First-principles data

formula & space group & case & functional & static dielectric constant \\
\hline
zinc-blende BeS & F-43m, cubic & at p = 4.5 GPa & r2SCAN meta-GGA & 7 \\
Ca1 Cl2 Cs2 I2 & I4/mmm, tetragonal & uniaxial ε_[100] = +3%, ε⊥ = 0 & DFT (PBEsol) & 7 \\
ordered Hf0.5Ti0.5GeC2 & P3m1, trigonal & - & r2SCAN+D3(BJ) & 17 \\
Cl6 K1 Li1 Pd1 & P312, trigonal & -2.4% biaxial strain parallel to (11-20) & DFT (PBEsol) & 6 \\